Relaxed structures from a DFT study of Ge on As's site at the Ga core of the Lomer edge dislocation in GaAs (F-43m)

They can include metastable forms and reference structures, such as a clean host or a free molecule. Learned potentials proposed many of the starting structures, and made any amorphous part.

The defect in the dipole's cell (As279Ga280Ge, charge -1), relaxed in r2SCAN:
560
Lattice="19.9079 -20.1493 -2.0116 19.9108 20.1493 1.9971 0 0 16.0337" pbc="T T T"
Ga 19.956 -18.002 -0.007
As 22.049 -16.57 -0.008
As 18.075 -16.513 -0.007
Ga 20.44 -12.25 -0.008
Ga 24.432 -12.287 -0.009
Ga 16.545 -12.142 -0.006
Ga 12.631 -11.978 -0.005
As 26.511 -10.886 -0.01
As 18.531 -10.754 -0.006
As 22.453 -10.813 -0.009
As 10.615 -10.674 -0.004
As 14.638 -10.679 -0.006
Ga 8.633 -6.672 -0.003
Ga 12.598 -6.672 -0.005
Ga 16.495 -6.56 -0.006
Ga 20.364 -6.474 -0.008
Ga 24.373 -6.468 -0.01
Ga 28.467 -6.382 -0.011
Ga 32.584 -6.382 -0.012
As 10.615 -5.361 -0.003
As 6.729 -5.221 -0.002
As 14.502 -5.22 -0.004
As 18.353 -5.035 -0.007
As 22.315 -5.025 -0.008
As 26.355 -4.976 -0.01
As 34.696 -4.976 -0.012
As 30.525 -4.856 -0.011
Ga 9.396 -1.223 -0.005
Ga 11.834 -1.222 -0.005
Ga 5.568 -0.815 -0.005
Ga 15.663 -0.815 -0.011
Ga 1.55 -0.737 0
Ga 19.682 -0.737 -0.007
Ga 23.723 -0.698 -0.009
Ga 37.328 -0.697 -0.013
Ga 27.816 -0.622 -0.01
Ga 33.235 -0.621 -0.012
As 19.558 -19.405 1.997
Ga 18.293 -15.096 1.997
Ga 22.261 -15.142 1.994
As 20.329 -13.674 1.996
As 24.349 -13.742 1.994
As 16.477 -13.52 1.998
Ga 18.529 -9.359 1.998
Ga 22.453 -9.367 1.995
Ga 26.497 -9.397 1.993
Ga 10.615 -9.33 2
Ga 14.626 -9.332 1.998
As 8.606 -8.016 2.001
As 12.624 -8.016 1.999
As 16.577 -7.932 1.998
As 20.469 -7.899 1.996
As 24.462 -7.928 1.995
As 28.511 -7.878 1.993
Ga 10.616 -4.024 1.999
Ga 6.848 -3.856 2.001
Ga 14.383 -3.855 2
Ga 18.151 -3.618 1.996
Ga 22.123 -3.593 1.996
Ga 26.217 -3.52 1.994
Ga 34.834 -3.52 1.992
Ga 30.526 -3.363 1.993
As 8.795 -2.506 2
As 12.436 -2.506 2
As 5.124 -2.208 2.002
As 16.107 -2.208 1.997
As 20.044 -2.145 1.997
As 24.055 -2.117 1.995
As 36.995 -2.117 1.991
As 28.221 -2.024 1.994
As 32.83 -2.024 1.992
Ga 8.286 1.934 2.003
Ga 12.947 1.934 1.999
Ga 4.074 2.107 2.004
Ga 17.158 2.107 1.997
Ga 21.185 2.147 1.996
Ga 25.126 2.205 1.996
Ga 35.926 2.206 1.99
Ga 28.792 2.68 1.994
Ga 32.26 2.68 1.992
Ge 10.616 3.092 2.001
As 6.264 3.442 2.002
As 14.968 3.441 1.999
As 19.092 3.58 1.997
As 23.066 3.635 1.996
As 26.769 3.931 1.994
As 34.283 3.932 1.992
As 30.526 4.276 1.993
Ga 8.597 7.702 2.001
Ga 12.637 7.702 2
Ga 16.709 7.862 1.998
Ga 20.702 7.899 1.997
Ga 24.596 8.007 1.995
Ga 28.511 8.171 1.994
As 10.617 9.235 2
As 14.63 9.264 1.999
As 18.688 9.335 1.998
As 22.61 9.395 1.996
As 26.503 9.47 1.995
Ga 24.647 13.589 1.995
Ga 16.769 13.681 1.999
Ga 20.778 13.675 1.997
As 18.827 15.124 1.998
As 22.788 15.114 1.997
Ga 19.955 -18.003 4.001
As 22.048 -16.567 3.999
As 18.075 -16.513 4.001
Ga 20.44 -12.25 4
Ga 24.433 -12.287 3.997
Ga 16.545 -12.142 4.002
Ga 12.631 -11.978 4.003
As 26.508 -10.88 4.001
As 18.531 -10.754 4.002
As 22.453 -10.813 3.999
As 10.615 -10.674 4.004
As 14.638 -10.679 4.002
Ga 8.633 -6.672 4.005
Ga 12.597 -6.672 4.003
Ga 16.495 -6.561 4.002
Ga 20.364 -6.474 4
Ga 24.374 -6.468 3.999
Ga 28.467 -6.382 3.997
Ga 32.584 -6.382 3.996
As 10.615 -5.36 4.003
As 6.729 -5.221 4.004
As 14.502 -5.221 4.003
As 18.353 -5.035 4
As 22.315 -5.025 4
As 26.355 -4.976 3.998
As 34.695 -4.976 3.996
As 30.525 -4.856 3.997
Ga 9.396 -1.224 4.006
Ga 11.834 -1.223 4.006
Ga 5.567 -0.816 4.011
Ga 15.664 -0.815 4.005
Ga 1.55 -0.737 4.007
Ga 19.682 -0.737 4
Ga 23.723 -0.697 3.999
Ga 37.329 -0.697 3.995
Ga 27.816 -0.622 3.998
Ga 33.236 -0.621 3.996
As 7.738 0.534 3.991
As 13.492 0.534 3.986
As 3.682 0.695 4.005
As 17.549 0.695 3.998
As 21.582 0.744 4
As 25.62 0.816 4
As 35.432 0.817 3.994
As 29.282 1.342 3.998
As 31.77 1.343 3.997
Ga 10.616 4.599 3.97
Ga 6.411 4.903 3.993
Ga 14.822 4.903 3.989
Ga 18.881 5.007 3.999
Ga 22.849 5.053 4
Ga 26.679 5.305 3.998
Ga 34.373 5.305 3.996
Ga 30.526 5.577 3.997
As 8.585 6.213 4.014
As 12.648 6.212 4.012
As 16.792 6.407 4.001
As 20.812 6.475 4.001
As 24.664 6.629 3.999
As 28.516 6.836 3.998
As 32.536 6.836 3.996
Ga 10.617 10.738 4.003
Ga 14.645 10.752 4.002
Ga 18.689 10.781 4.002
Ga 22.613 10.79 4
Ga 26.515 10.817 3.999
As 16.68 12.221 4.003
As 24.565 12.218 3.999
As 12.631 12.271 4.004
As 20.672 12.25 4.001
Ga 22.991 16.531 4
Ga 19.019 16.557 4.002
As 21.098 18.004 4.001
As 19.557 -19.404 6.005
Ga 18.293 -15.096 6.005
Ga 22.261 -15.143 6.003
As 20.33 -13.674 6.005
As 24.349 -13.74 6.003
As 16.477 -13.52 6.007
Ga 18.529 -9.36 6.006
Ga 22.453 -9.367 6.003
Ga 26.496 -9.394 6.003
Ga 10.615 -9.331 6.008
Ga 14.626 -9.332 6.006
As 8.606 -8.017 6.009
As 12.624 -8.016 6.007
As 16.577 -7.932 6.006
As 20.469 -7.899 6.004
As 24.461 -7.926 6.004
As 28.511 -7.877 6.002
Ga 10.616 -4.03 6.008
Ga 6.846 -3.86 6.009
Ga 14.385 -3.859 6.008
Ga 18.156 -3.623 6.006
Ga 22.124 -3.593 6.004
Ga 26.217 -3.52 6.002
Ga 34.834 -3.52 6
Ga 30.526 -3.363 6.001
As 8.794 -2.512 6.006
As 12.437 -2.512 6.006
As 5.12 -2.214 6.011
As 16.111 -2.213 6.005
As 20.045 -2.146 6.004
As 24.055 -2.117 6.004
As 36.995 -2.117 5.999
As 28.221 -2.024 6.002
As 32.83 -2.024 6
Ga 8.194 1.9 6.001
Ga 13.039 1.901 5.997
Ga 4.063 2.099 6.009
Ga 17.17 2.099 6.002
Ga 21.186 2.146 6.004
Ga 25.126 2.205 6.004
Ga 35.926 2.206 5.999
Ga 28.792 2.68 6.002
Ga 32.26 2.68 6.001
As 10.616 3.11 6.017
As 6.247 3.465 6.006
As 14.985 3.464 6.002
As 19.093 3.582 6.004
As 23.065 3.636 6.005
As 26.769 3.931 6.003
As 34.283 3.932 6
As 30.526 4.276 6.001
Ga 8.593 7.715 6.003
Ga 12.64 7.715 6.002
Ga 16.709 7.862 6.004
Ga 20.702 7.899 6.005
Ga 24.596 8.007 6.003
Ga 28.511 8.171 6.002
As 10.617 9.239 6.009
As 14.634 9.269 6.01
As 18.688 9.335 6.006
As 22.61 9.395 6.004
As 26.503 9.47 6.003
Ga 24.646 13.588 6.003
Ga 16.769 13.681 6.007
Ga 20.778 13.675 6.005
As 18.827 15.124 6.006
As 22.788 15.114 6.004
Ga 19.954 -18.003 8.01
As 22.047 -16.566 8.009
As 18.075 -16.513 8.009
Ga 20.441 -12.251 8.009
Ga 24.433 -12.287 8.008
Ga 16.545 -12.141 8.011
Ga 12.631 -11.978 8.012
As 26.511 -10.884 8.007
As 18.532 -10.755 8.01
As 22.454 -10.813 8.008
As 10.615 -10.674 8.012
As 14.638 -10.678 8.011
Ga 8.633 -6.675 8.014
Ga 12.598 -6.674 8.012
Ga 16.496 -6.563 8.011
Ga 20.365 -6.475 8.009
Ga 24.372 -6.466 8.007
Ga 28.467 -6.38 8.006
Ga 32.584 -6.381 8.005
As 10.615 -5.364 8.012
As 6.728 -5.224 8.013
As 14.502 -5.224 8.011
As 18.354 -5.037 8.01
As 22.314 -5.025 8.008
As 26.355 -4.975 8.007
As 34.696 -4.975 8.005
As 30.525 -4.855 8.006
Ga 9.397 -1.239 8.012
Ga 11.833 -1.238 8.012
Ga 5.557 -0.822 8.015
Ga 15.673 -0.822 8.01
Ga 1.547 -0.741 8.016
Ga 19.685 -0.741 8.009
Ga 23.723 -0.698 8.008
Ga 37.328 -0.698 8.003
Ga 27.816 -0.622 8.007
Ga 33.235 -0.621 8.005
As 7.749 0.528 8.013
As 13.482 0.528 8.009
As 3.68 0.695 8.015
As 17.551 0.696 8.008
As 21.582 0.745 8.008
As 25.62 0.816 8.008
As 35.432 0.818 8.003
As 29.282 1.342 8.006
As 31.77 1.343 8.005
Ga 10.616 4.619 8.013
Ga 6.407 4.905 8.011
Ga 14.826 4.904 8.007
Ga 18.88 5.006 8.008
Ga 22.848 5.052 8.009
Ga 26.679 5.305 8.007
Ga 34.373 5.305 8.004
Ga 30.526 5.577 8.005
As 8.583 6.211 8.012
As 12.65 6.211 8.01
As 16.792 6.409 8.01
As 20.811 6.475 8.009
As 24.664 6.629 8.008
As 28.516 6.836 8.006
As 32.536 6.836 8.005
Ga 10.617 10.741 8.011
Ga 14.646 10.755 8.013
Ga 18.689 10.781 8.01
Ga 22.613 10.79 8.008
Ga 26.515 10.817 8.007
As 16.681 12.222 8.013
As 24.564 12.217 8.007
As 12.631 12.272 8.013
As 20.672 12.25 8.009
Ga 22.986 16.526 8.01
Ga 19.018 16.556 8.01
As 21.097 18.004 8.008
As 19.558 -19.404 10.014
Ga 18.293 -15.096 10.014
Ga 22.261 -15.143 10.014
As 20.33 -13.674 10.014
As 24.349 -13.739 10.013
As 16.477 -13.519 10.015
Ga 18.529 -9.36 10.014
Ga 22.453 -9.368 10.012
Ga 26.496 -9.394 10.01
Ga 10.615 -9.331 10.017
Ga 14.626 -9.333 10.016
As 8.606 -8.018 10.018
As 12.624 -8.017 10.016
As 16.577 -7.933 10.015
As 20.47 -7.9 10.013
As 24.461 -7.927 10.01
As 28.511 -7.877 10.01
Ga 10.616 -4.031 10.016
Ga 6.846 -3.863 10.018
Ga 14.385 -3.862 10.016
Ga 18.157 -3.624 10.014
Ga 22.125 -3.594 10.013
Ga 26.218 -3.52 10.011
Ga 34.834 -3.52 10.009
Ga 30.526 -3.363 10.01
As 8.792 -2.514 10.017
As 12.438 -2.514 10.017
As 5.121 -2.214 10.02
As 16.11 -2.214 10.014
As 20.045 -2.146 10.014
As 24.055 -2.117 10.012
As 36.995 -2.117 10.008
As 28.221 -2.024 10.011
As 32.83 -2.024 10.009
Ga 8.186 1.904 10.019
Ga 13.046 1.904 10.015
Ga 4.059 2.097 10.021
Ga 17.174 2.097 10.014
Ga 21.187 2.146 10.013
Ga 25.126 2.205 10.013
Ga 35.926 2.206 10.007
Ga 28.792 2.68 10.011
Ga 32.26 2.68 10.009
As 10.616 3.104 10.017
As 6.243 3.466 10.019
As 14.989 3.466 10.015
As 19.094 3.583 10.014
As 23.066 3.636 10.013
As 26.769 3.931 10.011
As 34.283 3.932 10.009
As 30.526 4.276 10.01
Ga 8.599 7.71 10.018
Ga 12.634 7.71 10.016
Ga 16.709 7.862 10.015
Ga 20.701 7.898 10.013
Ga 24.596 8.007 10.012
Ga 28.511 8.171 10.011
As 10.617 9.239 10.017
As 14.63 9.265 10.016
As 18.688 9.335 10.015
As 22.609 9.395 10.012
As 26.503 9.47 10.011
Ga 24.646 13.586 10.012
Ga 16.77 13.683 10.016
Ga 20.776 13.673 10.014
As 18.827 15.125 10.014
As 22.787 15.111 10.013
Ga 19.955 -18.003 12.019
As 22.048 -16.567 12.018
As 18.076 -16.513 12.018
Ga 20.44 -12.25 12.018
Ga 24.433 -12.287 12.019
Ga 16.545 -12.142 12.019
Ga 12.631 -11.978 12.02
As 26.508 -10.88 12.013
As 18.532 -10.754 12.019
As 22.453 -10.813 12.017
As 10.615 -10.674 12.021
As 14.638 -10.679 12.02
Ga 8.633 -6.675 12.022
Ga 12.597 -6.674 12.02
Ga 16.496 -6.563 12.019
Ga 20.365 -6.475 12.017
Ga 24.374 -6.468 12.016
Ga 28.467 -6.382 12.015
Ga 32.584 -6.382 12.014
As 10.615 -5.362 12.022
As 6.728 -5.224 12.022
As 14.502 -5.224 12.02
As 18.354 -5.037 12.018
As 22.315 -5.026 12.017
As 26.355 -4.976 12.015
As 34.695 -4.976 12.013
As 30.525 -4.856 12.014
Ga 9.398 -1.239 12.022
Ga 11.833 -1.238 12.022
Ga 5.558 -0.823 12.025
Ga 15.673 -0.823 12.019
Ga 1.547 -0.741 12.026
Ga 19.684 -0.741 12.018
Ga 23.723 -0.698 12.017
Ga 37.328 -0.698 12.012
Ga 27.816 -0.622 12.015
Ga 33.235 -0.621 12.013
As 7.749 0.528 12.026
As 13.482 0.528 12.021
As 3.681 0.695 12.027
As 17.55 0.695 12.019
As 21.582 0.745 12.018
As 25.62 0.816 12.017
As 35.432 0.817 12.011
As 29.282 1.342 12.015
As 31.77 1.343 12.014
Ga 10.617 4.619 12.021
Ga 6.407 4.905 12.027
Ga 14.827 4.904 12.024
Ga 18.881 5.006 12.02
Ga 22.849 5.053 12.018
Ga 26.679 5.305 12.015
Ga 34.373 5.306 12.013
Ga 30.526 5.577 12.014
As 8.583 6.212 12.024
As 12.65 6.212 12.023
As 16.792 6.41 12.02
As 20.811 6.475 12.018
As 24.664 6.629 12.016
As 28.516 6.836 12.015
As 32.536 6.836 12.013
Ga 10.617 10.741 12.023
Ga 14.646 10.756 12.019
Ga 18.689 10.78 12.02
Ga 22.612 10.789 12.017
Ga 26.515 10.816 12.016
As 16.681 12.222 12.019
As 20.671 12.249 12.018
As 24.564 12.216 12.016
As 12.631 12.272 12.02
Ga 22.985 16.525 12.018
Ga 19.018 16.555 12.019
As 21.097 18.003 12.018
As 19.558 -19.404 14.023
Ga 18.293 -15.096 14.023
Ga 22.261 -15.142 14.024
As 20.329 -13.674 14.022
As 24.349 -13.742 14.021
As 16.477 -13.52 14.024
Ga 18.529 -9.359 14.023
Ga 22.453 -9.367 14.021
Ga 26.497 -9.397 14.021
Ga 10.615 -9.33 14.026
Ga 14.626 -9.332 14.024
As 8.606 -8.017 14.027
As 12.624 -8.016 14.025
As 16.577 -7.932 14.024
As 20.469 -7.899 14.022
As 24.462 -7.928 14.02
As 28.511 -7.878 14.019
Ga 10.616 -4.028 14.026
Ga 6.847 -3.86 14.025
Ga 14.384 -3.86 14.024
Ga 18.156 -3.623 14.021
Ga 22.125 -3.594 14.021
Ga 26.217 -3.521 14.019
Ga 34.834 -3.521 14.018
Ga 30.526 -3.363 14.018
As 8.793 -2.512 14.028
As 12.437 -2.511 14.029
As 5.121 -2.214 14.029
As 16.11 -2.214 14.024
As 20.045 -2.146 14.023
As 24.056 -2.117 14.021
As 36.995 -2.117 14.016
As 28.221 -2.024 14.019
As 32.83 -2.024 14.017
Ga 8.194 1.901 14.036
Ga 13.039 1.901 14.033
Ga 4.064 2.098 14.033
Ga 17.169 2.099 14.025
Ga 21.186 2.146 14.022
Ga 25.126 2.205 14.021
Ga 35.926 2.206 14.016
Ga 28.792 2.68 14.019
Ga 32.26 2.68 14.018
As 10.616 3.11 14.018
As 6.247 3.465 14.032
As 14.985 3.464 14.028
As 19.093 3.582 14.024
As 23.065 3.636 14.022
As 26.769 3.931 14.019
As 34.283 3.932 14.017
As 30.526 4.276 14.018
Ga 8.593 7.715 14.033
Ga 12.641 7.715 14.031
Ga 16.709 7.862 14.026
Ga 20.702 7.899 14.023
Ga 24.596 8.007 14.021
Ga 28.511 8.171 14.019
As 10.617 9.239 14.025
As 14.634 9.269 14.022
As 18.688 9.335 14.024
As 22.61 9.395 14.021
As 26.503 9.47 14.02
Ga 24.645 13.586 14.02
Ga 16.769 13.681 14.024
Ga 20.776 13.674 14.022
As 18.826 15.124 14.023
As 22.787 15.112 14.022
As 7.739 0.535 16.048
As 13.491 0.535 16.044
As 3.682 0.694 16.036
As 17.549 0.695 16.029
As 21.582 0.745 16.026
As 25.62 0.816 16.025
As 35.432 0.817 16.02
As 29.282 1.342 16.023
As 31.77 1.342 16.022
Ga 6.411 4.903 16.045
Ga 14.822 4.903 16.041
Ga 18.881 5.007 16.029
Ga 22.849 5.053 16.026
Ga 26.679 5.305 16.024
Ga 34.373 5.305 16.021
Ga 30.526 5.577 16.023
As 8.585 6.212 16.023
As 12.648 6.213 16.021
As 16.792 6.407 16.029
As 20.812 6.475 16.027
As 24.664 6.629 16.024
As 28.516 6.836 16.024
As 32.536 6.836 16.022
Ga 10.617 10.738 16.032
Ga 14.645 10.752 16.03
Ga 18.689 10.781 16.028
Ga 22.613 10.79 16.025
Ga 26.515 10.817 16.024
As 16.68 12.221 16.029
As 24.564 12.217 16.025
As 12.631 12.271 16.029
As 20.672 12.25 16.027
Ga 22.986 16.526 16.025
Ga 19.018 16.556 16.028
As 21.097 18.003 16.027
Ga 10.617 4.599 16.065
